crystal; symmetry; method; remark; energy of mixing from YCu2Si2 and LaCu2Si2 in the I4/mmm structure [meV/atom]
LaYCu4Si4; Cmmm; LAK; doubtful: it includes the strain energy of another functional's geometry; 12.49